Calculated properties

According to DFT-r2SCAN, a Ni7Pt(331) slab (Fm-3m) has a surface energy per unit area of 2.3 J m-2.
At the DFT-r2SCAN level, a PrPt4In(331) slab (F-43m) shows a surface energy per unit area of 1.4 J m-2.
At the DFT-r2SCAN level, the (100) surface of La3MgO (Pm-3m) shows a surface energy per unit area of 0.8 J m-2.
According to r2SCAN+rVV10, an YZr3N4(100) slab (Pm-3m) has a surface energy per unit area of 1.6 J m-2.
At the r2SCAN+rVV10 level, an AgGaSnSe4(101) slab (I-4) shows a surface energy per unit area of 0.5 J m-2.
According to DFT-r2SCAN, a Ba17GaCr12S36(110) slab (P1) has a surface energy per unit area of 0.6 J m-2.
According to DFT-r2SCAN, a TlAgTe2(103) slab (P4/nmm) has a surface energy per unit area of 0.2 J m-2.
At the DFT-r2SCAN level, a Hf3Zn4Ga4(121) slab (Immm) shows a surface energy per unit area of 1.1 J m-2.
According to DFT-r2SCAN, a Rh3Ge4(100) slab (Pnma) has a surface energy per unit area of 1.4 J m-2.
At the r2SCAN+rVV10 level, the (0001) surface of Sc2O (R-3m) shows a surface energy per unit area of 1.1 J m-2.
At the DFT-r2SCAN level, a Zr5In2C3(01-18) slab (R-3m) shows a surface energy per unit area of 1.9 J m-2.
At the r2SCAN+rVV10 level, a LaGaBi2(20-21) slab (P6/mmm) shows a surface energy per unit area of 0.8 J m-2.
According to DFT-r2SCAN, the (211) surface of AcZn (Pm-3m) has a surface energy per unit area of 0.8 J m-2.
At the DFT-r2SCAN level, an Y4Pt3Ga(210) slab (Pm) shows a surface energy per unit area of 1.1 J m-2.
At the DFT-r2SCAN level, a Hf15WO32(001) slab (Cm) shows a surface energy per unit area of 1.2 J m-2.
According to DFT-r2SCAN, a ZrPd2(103) slab (I4/mmm) has a surface energy per unit area of 1.8 J m-2.